DFT results

r2SCAN gives Cl at the Σ11 (113)[1-10] symmetric tilt grain boundary of fcc Ag (substituting for Ag 1.4 Å from the boundary plane, one solute atom per 0.70 nm²) (remark: this method missed its lab check) an E_seg vs. substitutional solute in bulk Ag (E_seg < 0: segregation favored) of -0.20 eV.